CsCl-type NiAl(110) / N-terminated rock-salt TaN(111) (7 atomic planes) / CsCl-type NiAl(110) junction, layers given from bottom to top, coincidence supercell of 8:11:8 surface cells, strain ≤ 2.4%, close-packed directions rotated by 8° then 8° from one crystal to the next by LAK + Landauer transport (remark: the same calculation in r2SCAN missed its lab check on sharp joins of pure metals; an idealized interface; a layer is distorted or partly rebuilt) => specific resistance 6.87 fΩ m²
gas-phase ligand exchange Ir(acac)(cod) + SiH(CH3)3 → IrH(cod) + Si(CH3)3(OC(CH3)(CHC(CH3)(O))), acac: acetylacetonate, cod: 1,5-cyclooctadiene by ωB97X-D3(BJ) => reaction entropy at 298 K and 1 bar 45.0 J/(mol K), zero-point contribution to the reaction enthalpy -4.9 kJ/mol
fluorinated (-111) surface of monoclinic ZrO2 with 18.0 F atoms per nm², ligand transfer F* + AlCl(CH3)2 → Cl* + AlF(CH3)2, which hands Cl to a top Zr atom (originally bonded to 5 F and 3 O; already with 1 Cl in place of as many F), simulation cell with a 1.33 nm² cross-section parallel to the surface by HSE06-D3(BJ)//r²SCAN+rVV10 (remark: r2SCAN+rVV10 missed its lab check on barriers; a lower path may exist; a more strongly bound state lies off this path; the ligand ends on another atom; the starting surface has a lower form; the surface is metastable, as it has a lower form) => overall barrier (largest rise from any state to a later one, desorption included) 1.61 eV
pristine Mo(110), band of the C-H stretch of CH3 bonded to C (the higher in wavenumber of 2 such; 2 modes per cell) at the reacting site after the step SiH3(NiPr2) → SiH3* + NiPr2*, cell covering 1.1 square nanometres by r²SCAN+rVV10 (remark: not checked against measurements; the product may have lower forms) => infrared intensity (per cell, field normal to the surface) 18 km/mol
amorphous In-Zn oxide (In:Zn = 1:2), H atom (neighbours Zn at 1.75 Å (which has 5 O), Zn at 1.77 Å (4 O); nearest O at 2.44 and 2.54 Å) at an O vacancy with one H 2.0 Å away (charge 0; as H on metal; the missing O was bonded to 2 In and 2 Zn; the metals nearest to the vacant site are Zn at 1.9 Å, In at 2.0 Å, In at 2.2 Å, Zn at 3.0 Å and Zn at 3.3 Å) by LAK on r²SCAN geometries (remark: a learned potential made the glass; it may ionize in a larger cell; this form is never the stable one in HSE06) => net s spin on the atom (in its PAW sphere) 0.029 electrons
reaction HI* → H* + I* on Ru(0001) precovered with 1.9 chd per nm², 1.59 nm² cell, chd: 1,3-cyclohexadiene by r²SCAN+rVV10//rev-vdW-DF2 (remark: the same calculation in rev-vdW-DF2 missed its lab check on clean surfaces' barriers; the saddle is mainly another motion than the bond's breaking) => activation barrier from the adsorbed reactant 0.12 eV, reverse activation barrier from the separately adsorbed products 2.53 eV
gallium zinc oxide (amorphous, 5 Ga per 1 Zn), O atom (bonded to 3 Ga; 3.55 Å from the defect) at an O vacancy (charge +2; the missing O was bonded to 3 Ga; nearest metals Ga at 2.2 Å, Ga at 2.3 Å, Ga at 2.4 Å, Ga at 2.9 Å and Ga at 3.3 Å) by r²SCAN (remark: such values missed their lab check; a learned potential made the glass) => quadrupole coupling C_Q of ¹⁷O 6.38 MHz, field-gradient asymmetry η 0.27
slab of Si(111) whose top-layer atoms are each capped with one H, etch step (*Si)SiI3 + I2(g) → *SiI + SiI4(g) (I2 breaking the last Si-Si back bond; once the site has reacted with 2 HI), computational cell spanning 1.15 nm² in the surface plane by r²SCAN+rVV10 (remark: may include the relief of strain in an etched pit; other bonds change too) => zero-point correction to the reaction energy (from the separated reactants to the separated products) 0.01 eV
hydroxylated wurtzite ZnO(0001), with 5.6 bridging OH per nm², F atom (bonded to C; one of 6 alike) of intact adsorbed hexafluoroacetylacetone (enol), coverage 0.92 per nm² by PBEsol ΔSCF on r²SCAN+rVV10 geometries (remark: not checked against measurements; the slab has an unscreened polarization field; a bond of the surface opens) => core-level F 1s binding-energy shift (relative to F bonded to C in gaseous Hhfac, a mean over 6 such atoms) -3.31 eV
gallium(III) antimonide (F-43m), tensile loading in the [210] direction, uniaxial stress state by r²SCAN (remark: on a k-mesh that may miss the band edges) => calculated band gap (at 27.5% tensile strain) 0.00 eV
SiO2 film on the Si(001) substrate in model 4, Si atom (bonded to 4 O at 1.53 to 1.69 Å; 1.5 Å from the defect's centre; 8.0 Å into the amorphous SiO2 from the other interface) at an O dangling bond (backed by one Si) (charge -1; 7.5 Å into the amorphous SiO2 from the interface) in a stack by r²SCAN ΔSCF on HSE06 geometries (remark: atoms' shifts narrowly missed their lab check; one small model of the interface; the frozen core made Si's shifts 12% too large in test molecules; includes this model's interface dipole) => core-level Si 2p binding-energy shift (relative to the mean line inside the Si without the defect) 1.06 eV
a-Ga2O3, reaction Ga-O + HF → Ga-F + H-O of one molecule with one Ga-O bond, single reaction site picked for a low TS: breaking bond 1.84 Å, first shell of attacked Ga 4 O, first shell of leaving O 3 Ga, angles to the bond at leaving atom 94° and 118° by rev-vdW-DF2 on r²SCAN+rVV10 geometries (remark: barely checked against measurements; a learned potential made the glass; probably about 0.2 eV too low, to judge by coupled cluster on molecules; the search is unsure in glasses with a metal; the attacked bond doesn't fully break) => transition-state energy (relative to the free gas and the empty glass) -0.12 eV, activation barrier (from the molecule's lowest state beside the bond) 0.18 eV
tungsten mononitride (Pm-3m), Br bound to the W vacancy, Br at W vacancy, 3 W and 7 N neighbours, host N displaced off lattice sites, vacancy formation included, Br from HBr releasing H2, elemental W reference by r²SCAN+rVV10 on rescaled r²SCAN geometries (remark: not checked against measurements) => solution energy (without zero-point energy) 5.17 eV, solution energy (with zero-point energy from r2SCAN) 5.19 eV
GaSb (F-43m) at a substitutional S doping level of 2.7×10²⁰ cm⁻³ (Sb-site dopant fraction x = 1.56%), periodic dopant array, charge state q = 0, cell fixed to the undoped r2SCAN+rVV10 lattice, no SOC by LAK on r²SCAN geometries (remark: the same calculation in HSE06 missed its lab check) => calculated change in the band gap (undoped host with as many electrons in jellium) -0.003 eV
Br-segregated Mo(001)/TiN(001) coincidence interface, solute on the most compressed Mo site, one per 0.79 nm², 8:9 cell match, 45° rotation, TiN strain -0.7% and -0.7% by r²SCAN (remark: not checked against measurements; an idealized interface, with no sites tried inside the TiN) => segregation energy from a substitutional site in bulk Mo (negative if bound) -1.62 eV
titanium disilicide (Fddd), vacancy-mediated migration of bismuth, replacing silicon, with a silicon-site vacancy as its partner, axes labelled in order of increasing length a, b, c by r²SCAN => Bader charge of Bi (at the transition state) -0.43 e, magnetic moment of Bi (at the transition state) 0 μB, relaxation volume (at the transition state) 17.5 Å³, shortest Bi-Ti distance (at the transition state) 2.65 Å, shortest Bi-Si distance (at the transition state) 2.72 Å